When a substrate-free ZrO<sub>2</sub> film with a thickness of 8 cation layers, cut parallel to the (001) plane of the polar Pca21 crystal (polar axis c, with 2 H2O taken up on each face per 27 Å² cell, faces named by its polarization as cut) is calculated with r²SCAN+rVV10 (remark: not checked against measurements; the film left that phase as it relaxed, and what it became depends on the search), the excess stress per face along the cell's 5.06 Å edge (positive if tensile) is -9.43 N/m, the excess stress per face perpendicular to the cell's 5.06 Å edge (positive if tensile) is -9.05 N/m and the magnitude of the shear excess stress per face along the cell's 5.06 Å edge is 0.03 N/m.